crystal	space group	case	functional	remark	result
orthorhombic titanium monosilicide (TiSi)	Pnma	Zn_{Si}	r²SCAN	not checked against measurements	solution energy (against bulk Zn and bulk Si) 1.11 eV
Ti2AlC	P63/mmc	Be on Ti's site	r²SCAN	not checked against measurements	solution energy (against bulk Be and bulk Ti) 2.96 eV